Computed values

a free-standing (101) film of 8 cation layers cut from polar orthorhombic (Pca21) ZrO2, polar axis c, with 3 × (O replaced by NH) on each face per 37 Å² cell / r2SCAN+rVV10 (remark: not checked against measurements; it may have no barrier to the lower form; only metastable) / percent change in the distance between cation planes 7 and 8 with respect to the bulk (counting from the positively polarized surface): -11.6 %
free-standing (011) slab of polar orthorhombic (Pca21) Hf0.5Zr0.5O2 with 8 cation layers, polarized along c, alternating planes of hafnium and zirconium, F⁻ attached to the positive face and fluorine substituted for oxygen on the negative face, 2 of each per 37 Å² / r2SCAN+rVV10 (remark: not checked against measurements; it may have no barrier to the lower form; only metastable) / percent change in the distance between cation planes 7 and 8 with respect to the bulk (counting from the positively polarized surface): -3.4 %